Computed values

When the Ga4Al2Sb3As3 (010) surface (#8) (6.3 Å film) is calculated with DFT-PBE, the electron affinity is 4.62 eV. We ran WC on the Al5PAs4 (11-20) surface (#160) (4.0 Å film) and found that its electron affinity is 3.77 eV. When a 2D form of 1T-HfS2 (2 layers) is calculated with HSE06@PBE, the electron affinity is 4.82 eV. We ran rVV10 on a 2D form of MoSTe (#8) (2 layers) (remark: doubtful) and found that its electron affinity is 4.69 eV. We ran PBE+D3(BJ) on a 2D form of In2SeS (#8) (1 layer) (remark: doubtful) and found that its electron affinity is 4.35 eV. We ran PBE0@PBE on the cubic SrF2 (311) surface (10.4 Å film) and found that its electron affinity is 0.95 eV. We ran PBE+D3(BJ) on a 2D form of Sb4S3Se3 (#10) (1 layer) and found that its electron affinity is 4.94 eV. When the Mg2OsH6 (111) surface (#225) (7.6 Å film) is calculated with SCAN, the electron affinity is 1.66 eV. We ran DFT-PBEsol on the InGaSb2 (11-20) surface (#156) (9.1 Å film) and found that its electron affinity is 3.90 eV. When the β-Sn3N4 (0001) surface (6.9 Å film) is calculated with PBE+D3, the electron affinity is 5.55 eV. We ran DFT-r2SCAN on the MgZn3S2Se2 (11-20) surface (#156) (4.0 Å film) and found that its electron affinity is 3.07 eV. When the GaAlP2 (11-20) surface (#156) (7.8 Å film) is calculated with DFT-PBE, the electron affinity is 3.92 eV. When the Ga2AlAs3 (010) surface (#36) (10.4 Å film) is calculated with DFT-PBEsol, the electron affinity is 3.92 eV. We ran DFT-PBEsol on a 2D form of Si3C5 and found that its electron affinity is 3.62 eV. When a sheet of 3R-MoS2 (R3m) (1 layer) is calculated with rVV10, the electron affinity is 4.48 eV. In experiments on MoS2 (P63/mmc), the electron affinity is 4 eV. We ran DFT-PBE on a 2D form of Hf2ZrSe2S4 and found that its electron affinity is 5.10 eV. When a (001)-cut slab of MgSiO3 (about 7 Å thick) is calculated with vdW-DF-C09, the electron affinity is 3.54 eV. When the CdO (110) surface (#216) (10.8 Å film) is calculated with DFT-PBE, the electron affinity is 5.20 eV. We ran PBE0@PBE on the In2AlPAs2 (010) surface (#8) (4.2 Å film) and found that its electron affinity is 3.00 eV. When the (11-20) surface of CdHgSeTe (R3m) (6.8 Å film) is calculated with PW91, the electron affinity is 3.92 eV. We ran DFT-PBE on the PbMgSeTe (11-20) surface (#160) (4.3 Å film) and found that its electron affinity is 3.28 eV. When the GeSiO4 (100) surface (#31) (5.6 Å film) is calculated with HSE06@PBE, the electron affinity is 4.80 eV. We ran DFT-PBE on the (111) surface of vacancy-ordered double perovskite Cs2SnCl6 (Fm-3m) (6.2 Å film) and found that its electron affinity is 4.03 eV. When the LiBaBi (10-10) surface (#189) (14.5 Å film) is calculated with revTPSS, the electron affinity is 2.01 eV. We ran TPSS on a sheet of WMoS4 and found that its electron affinity is 4.01 eV. When the (010) surface of sinoite (Si2N2O) (8.3 Å film) is calculated with PBEsol+D3, the electron affinity is 3.65 eV. We ran HSE06@PBE on the (11-20) surface of HfSiC2 (R3m) (9.9 Å film) and found that its electron affinity is 2.64 eV. When the wurtzite AlAs (11-20) surface (#186) (4.0 Å film) is calculated with MS2, the electron affinity is 3.64 eV. Experimentally, AlAs (zincblende, F-43m) has an electron affinity of 3.5 eV (298 K). When the Sr2ZrTiO6 (100) surface (#87) (5.6 Å film) is calculated with DFT-PBEsol, the electron affinity is 1.81 eV. We ran r²SCAN+D3(BJ) on a 2D form of arsenolamprite (As) (1 layer) and found that its electron affinity is 3.84 eV. When the Ge (001) surface (#63) (19.8 Å film, hydrogen-capped) is calculated with DFT-PBE, the electron affinity is 3.93 eV. We ran rev-vdW-DF2 on a 2D form of Cr2O5 (#59) (1 layer) (remark: doubtful) and found that its electron affinity is 6.28 eV.